DFT results

Calculations on K2S5 (potassium pentasulfide) in P212121 with r2SCAN+rVV10 yield a shear modulus of 9 GPa and a Young's modulus of 24 GPa.
Calculations on HoAsSe in Pnma with r2SCAN+rVV10 yield a shear modulus of 58 GPa and a Young's modulus of 142 GPa.
Calculations on Zr3O2 in R-3c with r2SCAN yield a shear modulus of 109 GPa and a Young's modulus of 274 GPa.
Calculations on Hf4Fe4Ge7 in I4/mmm with r2SCAN yield a shear modulus of 90 GPa and a Young's modulus of 223 GPa.